the reaction AlH3Cl* + WCl4* → WHCl4* + AlH2Cl* on W(110) / rev-vdW-DF2 (remark: this method puts whole depositions too far uphill) / reaction energy (each species adsorbed separately): 0.10 eV
amorphous HfO2 with 6.7 OH/nm², (cyclopentadienyl)tris(dimethylamido)hafnium adsorbed on a full inhibitor layer of methanesulfonic acid (bound by MeSO3H + OH* → CH3SO3* + H2O; 4.2 per nm²), A = 1.19 nm², P = 10 Pa / transition-state theory on r²SCAN+rVV10 (remark: not checked against measurements; one patch of a glass that a learned potential made; with estimated vibrations) / log10 of the equilibrium fractional coverage by the intact molecule, ignoring reactions (250 °C): -8.7
indium gallium zinc oxide (R3m), beryllium substitutional on indium (Be_{In}), ordered supercell, defect charge -1, Be displaced from the lattice site after relaxation / r²SCAN / on-site force constant of Be (softest direction): 6.3 eV/Å² / on-site force constant of Be (intermediate direction): 14.2 eV/Å² / on-site force constant of Be (stiffest direction): 14.2 eV/Å²
bare TiN(100), ordered monolayer of the phosphonic acid C11H25O3P (R-PO(OH)2 → RPO3H* + ½ H2, R = undecyl), 3.74 molecules per nm², 1 per cell / optB88-vdW on rev-vdW-DF2 geometries (remark: not checked against measurements; noisy by about 0.05 eV) / work function of the uncoated surface: 3.20 eV
β-silicon nitride (P63/m), interstitial manganese atom (Mn_{i}), chemical potentials referenced to the elemental phases / r²SCAN with HSE06 band edges (remark: a lower state may be missing; not checked against measurements) / formation energy with Fermi level in mid gap: 3.38 eV / most stable charge with Fermi level in mid gap: 1 e
peroxo defect of charge +2 arising from hole self-trapping in noncrystalline In-Ga oxide (In:Ga molar ratio 1:2), Fermi level at the conduction band minimum, against the perfect film / HISS (remark: a learned potential made the glass; not checked against measurements, and a related check on crystals missed) / standard deviation over sites at the top of the valence band of the formation energy (charge +2): 0.40 eV
(2×1) reconstruction of clean Si(001), band of the antisymmetric C-H stretch of CH3 bonded to Si (2 modes per cell) at the reacting site after the step SiH3CH3(g) → SiH2CH3* + H* (at neighbouring atoms of two dimers in one row (bare Ge and bare Ge)), cell covering 2.4 square nanometres / GGA-PBEsol (remark: the product may have lower forms) / mean length of the stretching bonds: 1.104 Å
Mg substituting for Ni at the Σ3 (112)[1-10] symmetric tilt grain boundary in CsCl-type NiAl, 2.49 solutes per nm² of boundary / r²SCAN + Landauer transport (remark: this method missed its lab check on pure metals' clean boundaries; may not be converged) / specific resistance added to the clean boundary's: 0.068 fΩ m² / specific resistance: 0.359 fΩ m² / mean electron reflection probability: 27.3 % / Landauer conductance per area: 0.7613 ×10¹⁵ S/m²
hydroxylated α-Al2O3(0001), with 15.3 bridging OH per nm², band of the Mo-F stretch of F bonded to Mo (one mode per cell) at the reacting site after the step O-MoF5* + H2O → O-MoF4(OH)* + HF (earlier: MoF6 binds at O-H and loses F as HF), 1.4 nm² cell / GGA-PBEsol (remark: not checked against measurements; the product may have lower forms) / infrared intensity (per cell, field normal to the surface): 13 km/mol
surface reaction MoO(OH)_ads → MoO2_ads + H_ads on single-crystal Mo(111) / rev-vdW-DF2 (remark: this method puts whole depositions too far uphill) / reaction energy (each species adsorbed separately): -0.71 eV
hydrogenated amorphous silicon carbonitride (SiCN:H) with 39% H (modelled as Si36N22C28H54), one He atom, at one cell's bottleneck, centred 2.11 Å from the nearest atom of the undisturbed glass, closest contact He to H 2.24 Å, at the transition state / r²SCAN+rVV10 (remark: the glass is a bond-switching model) / Bader charge of He: -0.02 e / largest displacement of an atom of the glass: 0.14 Å / strain energy of the glass: 0.01 eV
the C11b MoSi2(110) / about 10 Å of melt-quenched TiN / C11b MoSi2(110) junction, the lowest in energy of 3 small samples, listed from the bottom up, close-packed rows parallel / LAK + Landauer transport (remark: the same calculation in r2SCAN missed its lab check on sharp joins of pure metals; a learned potential made the glass; sensitive to the cell, as the crystal has few channels) / specific resistance: 20.5 fΩ m² / mean electron reflection probability: 68.3 % / Landauer conductance per area: 0.03330 ×10¹⁵ S/m²